NiCu₂SiO₅ (C2/m, no. 12) was studied in harmonic phonons (r²SCAN+U, with PBEsol+U's Born charges), where its RMS displacement of Cu along one axis at 298 K (r2SCAN+U) equals 0.081 Å and its average vibrational frequency of Cu atoms (r2SCAN+U) equals 209 cm-1.